Simulation summary

The (110) surface plane of magnesium zinc oxide (Mg$_3$ZnO$_4$) [P4/mmm] (10.6 Å thick) was studied in r2SCAN+D4, where its surface energy equals 1.15 J/m².
Within DFT-PBEsol, the (110) Ge$_3$Sn surface [C2/m] (film thickness: 4.0 Å, termination: H) is found to have a computed band gap of 2.17 eV.